{"compound": "C11H17NO2", "space_group": "P21, monoclinic", "method": "HSE06 hybrid DFT", "calculated least direct gap [eV]": 5.36, "calculated band gap with spin-orbit coupling [eV]": 5.23}
{"compound": "Cu3Au8Zn2", "space_group": "Cmmm", "method": "r2SCAN meta-GGA", "nearest neighbours (Au–Zn) [Å]": 2.64, "nearest neighbours (Cu–Au) [Å]": 2.66}
{"compound": "γ-Ge3N4", "space_group": "Fd-3m", "method": "r2SCAN meta-GGA", "mean Bader basin volume (Ge) [Å³]": 7.6, "mean Bader basin volume (N) [Å³]": 11.7}
{"compound": "CaNi2Zn10", "space_group": "Fmmm", "method": "r2SCAN meta-GGA", "plasma frequency [eV]": 4.98, "rms Fermi velocity [×10⁵ m/s]": 6.09, "resistivity times mean free path [×10⁻¹⁶ Ω m²]": 13.3, "lowest plasma frequency [eV]": 4.87, "highest plasma frequency [eV]": 5.12, "resistivity times mean free path along best axis [×10⁻¹⁶ Ω m²]": 12.7}
{"compound": "Ti6Sb2P", "space_group": "P-62m, hexagonal", "method": "r2SCAN meta-GGA", "permittivity at 633 nm (ε1)": -5.6, "permittivity at 633 nm (ε2)": 18}
{"compound": "CsCmSiS4", "space_group": "Pnma, orthorhombic", "method": "r2SCAN+rVV10", "energy above hull [meV/atom]": 6, "cohesive energy [eV/atom]": 4.78, "density [g/cm³]": 4.75, "net moment [μB per formula unit]": 0.00, "formation energy with spin-orbit coupling [eV/atom]": -1.624}
{"compound": "La(SO4)Cl", "space_group": "P21/c, monoclinic", "method": "r2SCAN shifted to the HSE06 gap", "onset of direct absorption at 1 per μm [eV]": 6.55, "calculated onset above band gap [eV]": 0.04, "onset of direct absorption at 10 per μm [eV]": 6.73, "direct absorption at 589 nm [per μm]": 0.00, "efficiency of an ideal solar cell 0.5 μm thick by direct absorption [%]": 0.0}
{"compound": "Li2YNpTe4", "space_group": "P2/m, monoclinic", "method": "r2SCAN+rVV10", "distance to the next valence band of its spin [eV]": 0.09}
{"compound": "Sr2MnSb2", "space_group": "Pnma", "system": "121Sb Mössbauer spectrum", "method": "r2SCAN+rVV10", "mean isomer shift against InSb [mm/s]": 1.50}
{"compound": "PdIn2", "space_group": "I4/mcm, tetragonal", "method": "r2SCAN meta-GGA", "quadrupole coupling size (In) [MHz]": 217, "highest NQR line (In) [MHz]": 35.4}
{"compound": "Mg8GaSn2", "space_group": "C2/m", "system": "119Sn Mössbauer spectrum", "method": "r2SCAN meta-GGA", "isomer shift against CaSnO3 or SnO2 (Sn) [mm/s]": 2.00, "quadrupole splitting (Sn) [mm/s]": -0.25, "field gradient Vzz (Sn) [×10²¹ V/m²]": 2.94, "field gradient's asymmetry (Sn)": 0.41}
{"compound": "C4H4CaO6", "space_group": "C2/c", "method": "r2SCAN+rVV10 shifted to the HSE06 gap", "refractive index at long wavelengths": 1.64, "electronic permittivity": 2.71, "refractive index at 589 nm": 1.66, "birefringence at long wavelengths": 0.113, "birefringence at 589 nm": 0.117, "Abbe number": 62}
{"compound": "scheelite-type NaCeMo2O8", "space_group": "I-4, tetragonal", "method": "r2SCAN+U shifted to the HSE06 gap", "refractive index at 589 nm (across c)": 2.10, "refractive index at 589 nm (along c)": 2.05}
{"compound": "Mg3Pd4Cu", "space_group": "R-3m", "method": "r2SCAN meta-GGA", "remark": "elastically unstable", "elastic constant (C11) [GPa]": 177, "elastic constant (C12) [GPa]": 104, "elastic constant (C13) [GPa]": 72.0, "elastic constant (C33) [GPa]": 210, "elastic constant (C44) [GPa]": 11.6, "elastic constant (C14) [GPa]": -42.3}
{"compound": "Sc4CuGa3", "space_group": "Pmm2, orthorhombic", "method": "r2SCAN meta-GGA", "magnetisation [T]": 0.079, "spin polarisation at Fermi level [%]": 18}
{"compound": "Na3SiO3(OH)·H2O", "space_group": "P21/c, monoclinic", "method": "r2SCAN meta-GGA", "electrons per atom (filled shells, H 1s)": 0.4, "band centre from the valence band top (filled shells, H 1s) [eV]": -6.87, "electrons per atom (filled shells, Si 3p)": 0.9, "band centre from the valence band top (filled shells, Si 3p) [eV]": -3.29, "electrons per atom (filled shells, O 2p)": 5.2, "band centre from the valence band top (filled shells, O 2p) [eV]": -2.27}